{"formula": "monoclinic hafnia", "sg": "P2_1/c", "case": "Ba at the Hf position adjacent to Cu at an interstitial site (Ba_Hf–Cu_i), charge -3, atom: O with 1 Cu at 1.98 Å, 2 Hf at 2.03 to 2.11 Å, 1 O at 2.55 Å and 1 Ba at 2.59 Å, 2.0 Å from the defect", "xc": "PBEsol ΔSCF on r2SCAN geometries", "remark": "such values missed their lab check", "O 1s BE shift referenced to the same crystallographic site in the pristine host [eV]": -1.15, "O 1s XPS chemical shift vs. the mean of all oxygen sites in the defect-free crystal [eV]": -1.39}